Compound; Symmetry; Case; Method; Remark; Mean inverse phonon lifetime at 0.5 THz from the defect mass difference alone [ns⁻¹]; Mean inverse phonon lifetime at 1 THz from the defect mass difference alone [ns⁻¹]; Mean inverse phonon lifetime at 1.5 THz from the defect mass difference alone [ns⁻¹]; Mean inverse phonon lifetime at 2 THz from the defect mass difference alone [ns⁻¹]; Mean inverse phonon lifetime at 3 THz from the defect mass difference alone [ns⁻¹]; Mean inverse phonon lifetime at 4 THz from the defect mass difference alone [ns⁻¹]
ZnInGaO4; R3m; Fe on Zn's site, ordered model, charge +2, 4 unpaired electrons, no free-carrier scattering, 1e20 defects/cm³; r²SCAN + T-matrix and Boltzmann transport; "this method missed its lab check on dopants that give free carriers; leaves out scattering by the defect's spin or reorientation; the real, disordered material conducts heat much less well"; 0.00011; 0.0019; 0.010; 0.044; 0.64; 2.2